* the reaction SiCl2* → SiCl* + Cl* on Si-terminated Mo3Si(110) precovered with 14.8 N per nm², 1.35 nm² cell: optB88-vdW//rev-vdW-DF2 (remark: the same calculation in rev-vdW-DF2 missed its lab check on clean surfaces' barriers; the layer has a lower arrangement that the search missed; the surface itself rearranges; may include a further rebuilding of the surface; any barrier to entering the layer is left out) apparent activation energy relative to the gas-phase reactant -2.21 eV
* reaction Ru(EtCp)(dmpd)* → Ru(CH3C(CH)CHC(CH2)CH3)(EtCp)* + H* on Ru(0001) precovered with 7.5 CO per nm², 1.59 nm² cell, dmpd: 2,4-dimethylpentadienyl: rev-vdW-DF2 (remark: this method missed its lab check on clean surfaces' barriers; any barrier to entering the layer is left out) apparent activation energy relative to the gas-phase reactant -1.39 eV
* reaction Rh(acac)(cod)* → Rh(CH3C(O)CHC(CH2)O)(cod)* + H* on Rh(211) precovered with 11.2 B per nm², 1.78 nm² cell, acac: acetylacetonate, cod: 1,5-cyclooctadiene: RPBE//rev-vdW-DF2 (remark: the surface itself rearranges) apparent activation energy relative to the gas-phase reactant 0.75 eV
* surface reaction CH3CH2I* → CH2CH2I* + H* over Mo(110) in the presence of 2.3 adsorbed acac groups per nm², 1.75 nm² cell, acac: acetylacetonate: optB88-vdW//rev-vdW-DF2 (remark: the same calculation in rev-vdW-DF2 missed its lab check on clean surfaces' barriers; the layer has a lower arrangement that the search missed; the path may rise further; any barrier to entering the layer is left out; only an estimate, as no saddle converged; a reactant or product has no intact minimum; further bonds break past the saddle) apparent activation energy relative to the gas-phase reactant -0.55 eV
* the reaction Al(CH3)3* → Al(CH3)2* + CH3* on Al-terminated Al3Ta(110) precovered with 7.2 Br per nm², 1.4 nm² cell: rev-vdW-DF2 (remark: this method missed its lab check on clean surfaces' barriers; the layer has a lower arrangement that the search missed; the surface itself rearranges; counts from the reactant's rearranged layer; may include a further rebuilding of the surface; any barrier to entering the layer is left out) apparent activation energy relative to the gas-phase reactant -0.07 eV
* elementary step SiH4* → SiH3* + H* on TaSi2(10-12) (Si termination) with CH3O pre-adsorbed at 7.9 per nm², slab area 1.53 × 10⁻¹⁴ cm² per cell: rev-vdW-DF2 (remark: this method missed its lab check on clean surfaces' barriers; the layer has a lower arrangement that the search missed; the surface itself rearranges; counts from the reactant's rearranged layer; the top may be too high, as its layer is in a higher form than the reactant's; the search may have missed a lower arrangement of the layer; may include a further rebuilding of the surface; any barrier to entering the layer is left out) apparent activation energy relative to the gas-phase reactant 0.06 eV
* elementary step Ir(CH2CHCH2)(CO)3* → Ir(CH2CHCH)(CO)3* + H* on CO-covered Ir(211) with 7.7 preadsorbed CO per nm², slab area 1.82 × 10⁻¹⁴ cm² per cell: rev-vdW-DF2 (remark: this method missed its lab check on clean surfaces' barriers; only an estimate, as no saddle converged) apparent activation energy relative to the gas-phase reactant -1.56 eV
* the reaction Si2Cl6* → 2 SiCl3* on Co/Si-terminated CoSi(100) precovered with 20.5 Co per nm², 1.17 nm² cell: rev-vdW-DF2 (remark: this method missed its lab check on clean surfaces' barriers; the path may rise further; only an estimate, as no saddle converged; further bonds break past the saddle) apparent activation energy relative to the gas-phase reactant -0.93 eV
* Cl abstraction from adsorbed AlCpCl2, giving adsorbed AlCpCl and adsorbed Cl, on Al/Ru-terminated RuAl(110): r²SCAN+rVV10//rev-vdW-DF2 (remark: the same calculation in rev-vdW-DF2 missed its lab check; the slab's lower magnetic state isn't used; the top lies below the separated reactants or products) apparent activation energy relative to the gas-phase reactant -3.38 eV
* reaction Al(CH3)2Cl* → Al(CH3)Cl* + CH3* on Al-terminated γ-TiAl(110) precovered with 8.8 Cl per nm², slab area 1.37 × 10⁻¹⁴ cm² per cell: r²SCAN+rVV10//rev-vdW-DF2 (remark: the same calculation in rev-vdW-DF2 missed its lab check on clean surfaces' barriers; the layer has a lower arrangement that the search missed; the barrier may be far too high, as the path may not begin at the reactant's lowest pose; the saddle has no imaginary mode on a rigid slab; the surface itself rearranges; counts from the reactant's rearranged layer; the top may be too high, as its layer is in a higher form than the reactant's; the search may have missed a lower arrangement of the layer; may include a further rebuilding of the surface; the layer is metastable; the saddle is mainly another motion than the bond's breaking; the slab's lower magnetic state isn't used) apparent activation energy relative to the gas-phase reactant 1.16 eV
* reaction Ni(iPr-dad)2* → Ni(CH3CH(CH3)NCHCHNC(CH3)CH3)(iPr-dad)* + H* on Al/Ni-terminated NiAl(110) precovered with 21.9 Ni per nm², 1.64 nm² cell, iPr-dad: 1,4-diisopropyl-1,4-diazabutadiene: RPBE//rev-vdW-DF2 apparent activation energy relative to the gas-phase reactant 1.69 eV
* elementary step SiH2Cl2* → SiHCl2* + H* on NiSi2(111) (Si termination) with PF3 pre-adsorbed at 1.7 per nm², slab area 1.15 × 10⁻¹⁴ cm² per cell: rev-vdW-DF2 (remark: this method missed its lab check on clean surfaces' barriers) apparent activation energy relative to the gas-phase reactant 0.07 eV, change in transition-state energy from the clean surface, with both energies relative to the gas -0.07 eV